LuNiAs (F-43m) was studied in DFT-r2SCAN, where its G equals 63 GPa and its Young's modulus (Y) equals 159 GPa.
MgIn2N2 (R-3m) was studied in r2SCAN+rVV10, where its G equals 65 GPa and its Young's modulus (Y) equals 164 GPa.
Mo₈BS₁₆Cl₃ (R32, rhombohedral) was studied in r2SCAN+rVV10, where its G equals 24 GPa and its Young's modulus (Y) equals 61 GPa.
AlCsSi₇Te₁₂ (P1, triclinic) was studied in DFT-PBEsol, where its G equals 3 GPa and its Young's modulus (Y) equals 7 GPa.
Within r2SCAN+U, LiCuO2 (R-3m) is found to have a G of 82 GPa and a Young's modulus (Y) of 204 GPa.
Within r2SCAN+D4, MoO₅S (P4/n, tetragonal) is found to have a G of 73 GPa and a Young's modulus (Y) of 175 GPa.
Within DFT-r2SCAN, DyTaN2 (P63/mmc) is found to have a G of 177 GPa and a Young's modulus (Y) of 435 GPa.
Within r2SCAN+rVV10, NbCsTe₂ (P6₃/mmc, hexagonal) is found to have a G of 31 GPa and a Young's modulus (Y) of 75 GPa.
Al₄BaGeTe₈ (C2, monoclinic) was studied in DFT-r2SCAN, where its G equals 12 GPa and its Young's modulus (Y) equals 30 GPa.
Within DFT-r2SCAN, Ir₂AlO₆ (Pnnm, orthorhombic) is found to have a G of 117 GPa and a Young's modulus (Y) of 306 GPa.
Sr3WO6 (P1) was studied in r2SCAN+U, where its G equals 47 GPa and its Young's modulus (Y) equals 121 GPa.
Within r2SCAN+rVV10, IrBeSbS₂ (Pca2₁, orthorhombic) is found to have a G of 82 GPa and a Young's modulus (Y) of 203 GPa.
Within DFT-r2SCAN, ScCo (Pm-3m) is found to have a G of 67 GPa and a Young's modulus (Y) of 165 GPa.
ordered Mg₀.₇₅Hg₀.₂₅Po (I4̄2m, tetragonal) was studied in r2SCAN+rVV10, where its G equals 11 GPa and its Young's modulus (Y) equals 29 GPa.
Zn₂HgSe₃ (Imm2, orthorhombic) was studied in DFT-r2SCAN, where its G equals 23 GPa and its Young's modulus (Y) equals 62 GPa.
TcReV₂ (Fm3̄m, cubic) was studied in DFT-r2SCAN, where its G equals 144 GPa and its Young's modulus (Y) equals 371 GPa.
Within r2SCAN+rVV10, Hf₃TlS₆ (P3̄m1, trigonal) is found to have a G of 23 GPa and a Young's modulus (Y) of 59 GPa.
Ti₂AlO₄N (Cmcm, orthorhombic) was studied in DFT-r2SCAN, where its G equals 85 GPa and its Young's modulus (Y) equals 225 GPa.
L10 FeNi (P4/mmm) was studied in DFT-r2SCAN, where its G equals 83 GPa and its Young's modulus (Y) equals 219 GPa.
D03 Ta3W (Fm-3m) was studied in DFT-r2SCAN, where its G equals 75 GPa and its Young's modulus (Y) equals 202 GPa.
Within r2SCAN+rVV10, TaCsTe₃ (P6₃/mmc, hexagonal) is found to have a G of 12 GPa and a Young's modulus (Y) of 30 GPa.
In₅CdCo₂ (Cccm, orthorhombic) was studied in DFT-r2SCAN, where its G equals 23 GPa and its Young's modulus (Y) equals 61 GPa.
Within r2SCAN+rVV10, PtSnSe (P213) is found to have a G of 63 GPa and a Young's modulus (Y) of 161 GPa.
Within DFT-r2SCAN, NbAu₂CuTe₄ (P4̄2m, tetragonal) is found to have a G of 20 GPa and a Young's modulus (Y) of 49 GPa.